Simulation summary

DFT (r2SCAN) run on Zr2InAs (space group R3m) finished: D_calc = 6.865 g/cm^3, average nearest-neighbor distance = 2.754 Å, lattice parameter a = 3.658 Å, c lattice constant = 23.31 Å, average distance from the As site to its 6 nearest neighbors = 2.635 Å
DFT (LDA) run on W2NbSb (space group P42/mmc) finished: near-Fermi-level density of states (DOS, window half-width ≈ 0.2 eV) = 0.516 states/eV per atom
DFT (PBEsol) run on HgPbZn3S3Te2 (space group Cm) finished: mean atomic volume = 25.7 Å3/atom
DFT (PBEsol) run on CaMgSi (calcium magnesium silicide) (space group P4/nmm) finished: bulk modulus B_0 = 51 GPa
MS0 run on Ge (space group R-3m) (remark: doubtful) finished: near-Fermi-level density of states (DOS, window half-width ≈ 0.4 eV) = 0.536 states/eV per atom
DFT (r2SCAN) run on Mg4Hg3S6Se (space group R3m), at 1 GPa finished: mean atomic volume = 24.1 Å3/atom
DFT (PBEsol) run on Al3N2Sb (space group I-4m2) finished: lowest optical-branch frequency at the BZ center (negative for an imaginary mode) = -75.29 cm⁻¹
hybrid DFT (HSE06) run on Ga4AlN2Sb3 (space group R3m) finished: formation energy from the elements = 0.15 eV/atom